formula & space group & case & method & remark & result \\
\hline
Fe6AlGaB & P-6 & - & DFT-PBEsol & - & electronic density of states near the Fermi level (within about 0.4 eV) 0.749 states/eV per atom; spin polarization ratio near the Fermi energy -30.18 %; largest on-site spin moment 2.229 μ_B; MCA energy (positive for easy-axis anisotropy) -0.069 meV per atom; K_MCA (> 0 for an easy axis) -1.004 MJ/m³; orbital part of the moment on the most strongly magnetic element 0.055 μ_B \\
famatinite-type Cu3AsSe4 & - & silver-for-arsenic substitution (AgAs), 1 in 4 & DFT-HSE06 & doubtful: it includes the strain energy of another functional's geometry & substitution energy 1.87 eV \\